Computed values

Calculations on monoclinic PbCd$_{3}$Se$_{4}$ [No. 6] with HSE06 hybrid DFT yield a formation enthalpy of -0.65 eV/atom.
Calculations on trigonal BaMgIn$_{3}$Ga [No. 156] with r2SCAN meta-GGA yield a formation enthalpy of -0.35 eV/atom.
Calculations on monoclinic YAl$_{3}$O$_{6}$ [No. 15] with TM (remark: doubtful: it includes the strain energy of another functional's geometry) yield a formation enthalpy of -3.26 eV/atom.
With PET-MAD-S 1.6 (machine-learned potential), we obtain for hexagonal HfPtAl [No. 189] a formation enthalpy of -1.12 eV/atom.
Calculations on trigonal Ba$_{3}$Nb$_{2}$CrO$_{9}$ [No. 164] with r2SCAN meta-GGA yield a formation enthalpy of -3.07 eV/atom.
Calculations on monoclinic KMo$_{2}$O$_{2}$Cl$_{7}$ [No. 15] with HSE06 hybrid DFT yield a formation enthalpy of -1.45 eV/atom.
With r2SCAN meta-GGA, we obtain for cubic titanium arsenide [No. 198] a formation enthalpy of -0.92 eV/atom. When TiAs (P63/mmc) is measured, the formation enthalpy is -35.8 kcal/mol (298 K).
With vdW-DF2, we obtain for tetragonal Au$_{4}$Cu$_{4}$Sn [No. 87] (remark: doubtful: it includes the strain energy of another functional's geometry) a formation enthalpy of 0.19 eV/atom.